First-principles data

Ti2MnIr (P4/mmm, no. 123), keeping the Ti2MnCo lattice by DFT (r2SCAN) (remark: doubtful) => average v_F 4.102 10⁵ m/s
omega-phase Ti by DFT (PBEsol) => average v_F 2.281 10⁵ m/s
HgSiNP (P-6m2) by DFT (LDA) (remark: doubtful) => average v_F 3.350 10⁵ m/s
AgCuAl2 (P4mm, no. 99) by DFT (r2SCAN) (remark: doubtful) => average v_F 9.209 10⁵ m/s
Se (C2/m, no. 12) by DFT (PBE) => average v_F 5.678 10⁵ m/s
ScBN2 (P4/mmm, no. 123) by WC => average v_F 4.552 10⁵ m/s
InGaNSb (P3m1, no. 156) by DFT (r2SCAN) (remark: doubtful) => average v_F 4.416 10⁵ m/s
Heusler Co2FeGe (Fm-3m, no. 225) by DFT (PBEsol) => average v_F 2.659 10⁵ m/s, largest local spin magnetic moment μ_spin 2.742 μ_B
Mn2CO (P-6m2, no. 187) by DFT (PBE) => average v_F 2.312 10⁵ m/s, largest local spin magnetic moment μ_spin 2.949 μ_B
L10 NiCu, +1% uniaxial deformation along [110], cell otherwise fixed by optB88-vdW => average v_F 2.739 10⁵ m/s, elastic strain energy 0.924 meV/atom, uniaxial stress (+ tensile, − compressive) 2.296 GPa
NiAl2 (P-3m1, no. 164), biaxial ε_∥ = +1%, (0001) plane by DFT (r2SCAN) (remark: doubtful) => average v_F 6.092 10⁵ m/s
VPt3 (Pm-3m, no. 221) by WC (remark: doubtful) => average v_F 2.550 10⁵ m/s
O3-LiNiO2, (0001) in-plane biaxial strain of +1.5%, no out-of-plane cell relaxation by PW91 => average v_F 1.566 10⁵ m/s, spin polarisation of the electronic states near the Fermi level 100 %, largest local spin magnetic moment μ_spin 0.789 μ_B
α′-Ag3In (Pm-3m, no. 221) by optB88-vdW => average v_F 11.82 10⁵ m/s
IrCo3 (Pm-3m, no. 221) by PW91 (remark: doubtful) => average v_F 2.857 10⁵ m/s
HgSiBi2 (P3m1, no. 156), at 3 GPa by DFT (PBEsol) (remark: doubtful) => average v_F 4.970 10⁵ m/s